DFT results

At the r²SCAN+rVV10//rev-vdW-DF2 level, the reaction Ru(Me-amd)2(CO)2* → Ru(Me-amd)(CO)2* + Me-amd* on Ru(10-15) precovered with 10.6 B per nm² (1.69 nm² cell, Me-amd: N,N'-dimethylacetamidinate) (remark: the same calculation in rev-vdW-DF2 missed its lab check on clean surfaces' barriers; the surface itself rearranges; the search may have missed a lower arrangement of the layer; only an estimate, as no saddle converged; it binds differently on the clean surface) shows a coverage-induced shift of the transition-state energy from its clean-surface value, both relative to the gas phase of 2.82 eV.
At the optB88-vdW//rev-vdW-DF2 level, SiH$_3$CH$_3$* → SiH$_2$CH$_3$* + H* on Co/Si-terminated CoSi(100) with 1.9 EtCp/nm² preadsorbed (1.56 nm² cell) (remark: the same calculation in rev-vdW-DF2 missed its lab check on clean surfaces' barriers; the clean surface's cell may differ in width) shows a coverage-induced shift of the transition-state energy from its clean-surface value, both relative to the gas phase of -0.07 eV.
According to r²SCAN+rVV10//rev-vdW-DF2, the dissociation of adsorbed SiH$_3$CH$_3$ into adsorbed CH$_3$ and SiH$_3$ on Si-terminated TaSi$_2$(10$\bar{1}$2) with 6.5 preadsorbed I atoms per nm² (1.53 nm² cell) (remark: the same calculation in rev-vdW-DF2 missed its lab check on clean surfaces' barriers; the barrier may be far too high, as the path may not begin at the reactant's lowest pose; the surface itself rearranges; the search may have missed a lower arrangement of the layer; only an estimate, as no saddle converged; the clean surface's value is doubtful) has a coverage-induced shift of the transition-state energy from its clean-surface value, both relative to the gas phase of 1.32 eV.
According to r²SCAN+rVV10//rev-vdW-DF2, the reaction Si2H6* → 2 SiH3* on Si-terminated Mo3Si(110) precovered with 8.9 Si per nm² (1.35 nm² cell) (remark: the same calculation in rev-vdW-DF2 missed its lab check on clean surfaces' barriers; it binds differently on the clean surface; the clean surface's value is doubtful) has a coverage-induced shift of the transition-state energy from its clean-surface value, both relative to the gas phase of 1.99 eV.
According to optB88-vdW//rev-vdW-DF2, the reaction Ir(EtCp)(cod)* → Ir(EtCp)* + cod* on Ir(111) precovered with 0.6 (EtCp) per nm² (1.61 nm² cell, cod: 1,5-cyclooctadiene) (remark: the same calculation in rev-vdW-DF2 missed its lab check on clean surfaces' barriers; a lower path, on which other bonds change too, may exist; DFT didn't follow the whole path; it binds differently on the clean surface; the clean surface's value is doubtful) has a coverage-induced shift of the transition-state energy from its clean-surface value, both relative to the gas phase of 0.14 eV.
According to RPBE//rev-vdW-DF2, the reaction Cu(hfac)(vtms)* + H* → Cu(vtms)* + Hhfac* on Al-terminated θ-CuAl2(001) precovered with 13.7 H per nm² (1.83 nm² cell, Hhfac: hexafluoroacetylacetone (enol), hfac: hexafluoroacetylacetonate, vtms: vinyltrimethylsilane, SiC5H12) (remark: the surface itself rearranges; the layer rearranges into a higher form than its reference, and a lower one may exist; may include a further rebuilding of the surface; it binds differently on the clean surface; the clean surface's cell may differ in width; the clean surface's value is doubtful) has a coverage-induced shift of the transition-state energy from its clean-surface value, both relative to the gas phase of 2.13 eV.
At the rev-vdW-DF2 level, the reaction Co(tmeda)Cl2* → CoCl2* + tmeda* on Si-terminated CoSi2(111) precovered with 8.1 Cl per nm² (1.49 nm² cell, tmeda: tetramethylethylenediamine) (remark: this method missed its lab check on clean surfaces' barriers; the surface itself rearranges; the clean surface was searched harder than the layer; only an estimate, as no saddle converged; it binds differently on the clean surface) shows a coverage-induced shift of the transition-state energy from its clean-surface value, both relative to the gas phase of 3.00 eV.
At the rev-vdW-DF2 level, the reaction Pt(CH3)3(Cp)* → Pt(CH3)2(Cp)* + CH3* on Si-terminated PtSi(011) (axes b < a < c) precovered with 3.8 N(CH3)2 per nm² (1.58 nm² cell) (remark: this method missed its lab check on clean surfaces' barriers; it binds differently on the clean surface) shows a coverage-induced shift of the transition-state energy from its clean-surface value, both relative to the gas phase of 0.91 eV.
According to optB88-vdW//rev-vdW-DF2, the elementary step CCHC* → CHC* + C* over Rh(211) in the presence of 19.7 preadsorbed O* per nm² (1.07 nm² cell) (remark: the same calculation in rev-vdW-DF2 missed its lab check on clean surfaces' barriers; the surface itself rearranges; may include a further rebuilding of the surface) has a coverage-induced shift of the transition-state energy from its clean-surface value, both relative to the gas phase of 3.01 eV.
At the RPBE//rev-vdW-DF2 level, SiH$_4$* → SiH$_3$* + H* on Ni/Si-terminated NiSi(111) with 0.6 iPr-dad per nm² (1.54 nm² cell, iPr-dad: 1,4-diisopropyl-1,4-diazabutadiene) (remark: the clean surface's cell may differ in width; the clean surface's value is doubtful; it binds differently on the clean surface) shows a coverage-induced shift of the transition-state energy from its clean-surface value, both relative to the gas phase of 0.06 eV.
At the r²SCAN+rVV10//rev-vdW-DF2 level, the Langmuir–Hinshelwood step MoBr$_4$* + Si* → MoBr$_3$* + SiBr* on the (110) surface of Mo precovered with 10.7 Si per nm² (1.12 nm² cell) (remark: the same calculation in rev-vdW-DF2 missed its lab check on clean surfaces' barriers; the clean surface was searched harder than the layer; the clean surface's value is doubtful) shows a coverage-induced shift of the transition-state energy from its clean-surface value, both relative to the gas phase of 3.08 eV.
According to rev-vdW-DF2, the reaction NbBr5* → NbBr4* + Br* on Si-terminated NbSi2(10-12) precovered with 16.9 Nb per nm² (1.53 nm² cell) (remark: this method missed its lab check on clean surfaces' barriers; the surface itself rearranges; counts from the reactant's rearranged layer; the layer is metastable; the clean surface was searched harder than the layer; only an estimate, as no saddle converged; the clean surface's value is doubtful; the top lies below the separated reactants or products) has a coverage-induced shift of the transition-state energy from its clean-surface value, both relative to the gas phase of -3.94 eV.
According to r²SCAN+rVV10//rev-vdW-DF2, the reaction NiCp(NO)* → Ni(cyclo[CCHCHCHCH])(NO)* + H* on Si-terminated NiSi2(111) precovered with 2.6 N(CH3)2 per nm² (1.15 nm² cell) (remark: the same calculation in rev-vdW-DF2 missed its lab check on clean surfaces' barriers; the barrier may be too low, as DFT didn't follow the whole path; it binds differently on the clean surface) has a coverage-induced shift of the transition-state energy from its clean-surface value, both relative to the gas phase of 0.39 eV.
At the rev-vdW-DF2 level, the reaction Ti(CH3CH(CH3)O)4* → Ti(CH3CH(CH3)O)3(CH3C(CH3)O)* + H* on Si-terminated C54-TiSi2(111) precovered with 8.8 Si per nm² (1.82 nm² cell) (remark: this method missed its lab check on clean surfaces' barriers; the barrier may be too high, as the path starts above the reactants' lowest state; the search may have missed a lower arrangement of the layer; it binds differently on the clean surface) shows a coverage-induced shift of the transition-state energy from its clean-surface value, both relative to the gas phase of 0.75 eV.
According to optB88-vdW//rev-vdW-DF2, SiH$_2$I$_2$* → SiHI$_2$* + H* on the Si-terminated MnP-type RhSi(011) surface (b < a < c setting) with 12.6 Si nm⁻² preadsorbed (1.58 nm² cell) (remark: the same calculation in rev-vdW-DF2 missed its lab check on clean surfaces' barriers; the search may have missed a lower arrangement of the layer; it binds differently on the clean surface; the clean surface's value is doubtful) has a coverage-induced shift of the transition-state energy from its clean-surface value, both relative to the gas phase of 0.35 eV.
According to optB88-vdW//rev-vdW-DF2, the reaction Al(N(CH3)2)3* → Al(N(CH3)2)2* + N(CH3)2* on Al/Ni-terminated NiAl(110) precovered with 2.4 dmap per nm² (1.64 nm² cell, dmap: 1-dimethylamino-2-propoxide) (remark: the same calculation in rev-vdW-DF2 missed its lab check on clean surfaces' barriers; the layer has a lower arrangement that the search missed; the surface itself rearranges; the layer rearranges into a higher form than its reference, and a lower one may exist) has a coverage-induced shift of the transition-state energy from its clean-surface value, both relative to the gas phase of 1.56 eV.